Simulation summary

crystal  space group  case  functional  remark  result  lab value
BaPbTi2O6  Cm, no. 8  at the lattice parameters of BaPbZr2O6  mBJ  doubtful: a control may not isolate what it is meant to, or may not be quite as described  calculated band gap 3.5 eV  -
Fe5Co2Ni3  P4/mmm  -  LDA  -  density of states within about 0.2 eV of the Fermi level 1.271 states/eV per atom; spin polarisation near the Fermi level 17.34 %; largest spin moment on one atom 2.435 μB  -
PbZrO2Se  P4mm, no. 99  biaxial ε∥ = -2%, (100) plane  GLLB-SC  -  hole mass (harmonic mean over directions) 0.654 m_e  -
Ruddlesden-Popper Sr2TiO4  I4/mmm  +2% uniaxial strain along [100]  revTPSS  -  calculated smallest direct gap 2.245 eV  -
Hf3ZrN4  C2/m, no. 12  -  MACE-MPA-0 (machine-learned potential)  -  volume 12 Å³/atom  -
Pb2RuTiO6  I4/m  -  LDA  -  net moment 0.0 μB/atom  -
TiO2  Fd-3m, no. 227  -  GW (G0W0@PBE)  -  calculated smallest direct gap 5.633 eV  TiO2 (anatase, I41/amd): smallest direct gap = 3.5 eV
CoNiO2  P2/m  -2.4% biaxial strain in the (001) plane  LDA  -  longest distance from Co to its first shell of neighbours 2.096 Å; strain normal to the (001) plane 2.283 %  -